- Sc3CoIn2 (P4/mmm): MACE-MPA-0 (machine-learned potential) ΔEf -0.42 eV atom⁻¹